DFT results

## hydroxylated α-cristobalite SiO2(101) (single silanols, 4.9 OH/nm²), surface O atom (bonded to Si, and to Ru of the adsorbate; accepting an H bond from O; 0.4 Å below the adsorbate-free surface's top heavy atom) beside the adsorbed product of the step O-H* + RuCp2 → O-Ru(C5H5)* + CpH, 0.61 nm⁻² coverage
r²SCAN on r²SCAN+rVV10 geometries results
remark: the product may have lower forms
ground-state Bader charge of O: -1.46 e
final-state Bader charge of O, including the core-hole charge: -0.85 e

## monoclinic hafnium(IV) oxide (space group P2_1/c), complex formed by an oxygen vacancy and a nitrogen-for-oxygen substitution, +1 charge state, on two oxygen sites, the first with 3 hafnium neighbors at 2.04–2.14 Å, the second with 4 at 2.14–2.25 Å
DFT (r2SCAN) results
O Bader charge (mean of 2 atoms, 3.0 Å from defect centre): -1.33 e
net Bader charge of one hafnium atom located 3.2 Å from the centre of the defect: 2.63 e
net Bader charge of one oxygen atom located 3.3 Å from the centre of the defect: -1.35 e
net Bader charge of one hafnium atom located 3.3 Å from the centre of the defect: 2.59 e
net Bader charge of one oxygen atom located 3.4 Å from the centre of the defect: -1.30 e
net Bader charge of one oxygen atom located 3.9 Å from the centre of the defect: -1.34 e